Computed values

Q: What does DFT (PBEsol) give for Au4ZnGe [Fddd, orthorhombic]?
A: The density of states within about 0.4 eV of the Fermi energy is 0.367 states/eV per atom.

Q: What does SOGGA give for Sc8Ru6CoRh [Cmmm, orthorhombic]?
A: The density of states within about 0.4 eV of the Fermi energy is 0.856 states/eV per atom.

Task: estimate the r2SCAN meta-GGA result for Zn-site Al (Al_Zn) (site 1 of 2) in Ca2Zn3 [Immm, orthorhombic] (4.76% Al).
Answer: density of states within about 0.4 eV of the Fermi energy 0.506 states/eV per atom

Q: What does EV93 give for Mn5FeNi4 [P4/m, tetragonal]?
A: The density of states within about 0.4 eV of the Fermi energy is 0.679 states/eV per atom, the electron spin polarization in an energy window around E_F is -31.23 % and the largest atomic spin magnetic moment is 3.595 Bohr magnetons.